DFT results

Compound  Space group  System  Theory  Remark  Highest-frequency Γ mode without LO–TO splitting [cm⁻¹]
rhombohedral Ge₅SSe₃Te  R3m  at 1.5 GPa  GGA-PBEsol  without LO-TO splitting  239